HSE06 predicts that GdRbSeS [P2/m] has a polycrystalline transverse sound velocity of 2.246 km/s and a Debye temperature ΘD from the average sound velocity of 238.9 K. PBEsol gives Y3NbO7 [Cmcm] a polycrystalline transverse sound velocity of 3.967 km/s and a Debye temperature ΘD from the average sound velocity of 560.8 K. PBEsol gives niobium(IV) oxide [C2/m] a polycrystalline transverse sound velocity of 2.994 km/s and a Debye temperature ΘD from the average sound velocity of 424.3 K. Experiment gives NbO2 (low-temperature phase (distorted rutile), I41/a) a Debye temperature of 596 K (from elastic constants). Experiment gives NbO2 (tetragonal, I41/a) a transverse speed of sound of 4.069 km/s (298 K, Hill average from single-crystal constants, ultrasonic pulse). PBEsol gives Zn2Cr4CS [P-3m1] (remark: not the ground state) a polycrystalline transverse sound velocity of 3.880 km/s and a Debye temperature ΘD from the average sound velocity of 567.2 K. PBEsol predicts that Ag2CsBr3 [Cmcm] has a polycrystalline transverse sound velocity of 1.004 km/s and a Debye temperature ΘD from the average sound velocity of 104.3 K. PET-MAD-S 1.6 (machine-learned potential) gives VMoP2 [P3m1] a polycrystalline transverse sound velocity of 4.815 km/s and a Debye temperature ΘD from the average sound velocity of 658.8 K. r2SCAN predicts that Fe9Co2Pd [P4/mmm] has a polycrystalline transverse sound velocity of 3.300 km/s and a Debye temperature ΘD from the average sound velocity of 479.1 K. PET-OMat-S (machine-learned potential) gives ordered Nb2MoSi1.5Ge0.5 [Imma] a polycrystalline transverse sound velocity of 3.721 km/s and a Debye temperature ΘD from the average sound velocity of 491.5 K.